Formula	Method	Remark	EWF [eV]
crystalline Au3Ta/amorphous HfO2 interface, with 4.5 interfacial O atoms per nm²	r2SCAN meta-GGA	a learned potential made the glass; this method failed its lab check	5.420
Be/amorphous Al2O3 interface	r2SCAN meta-GGA	a learned potential made the glass; this method failed a lab check: effective work function on HfO₂	3.628
crystalline Sc/amorphous Al2O3 interface	r2SCAN meta-GGA	a learned potential made the glass; this method failed its lab check	3.301
crystalline PtTa/amorphous Al2O3 interface	r2SCAN meta-GGA	a learned potential made the glass; this method failed its lab check	4.278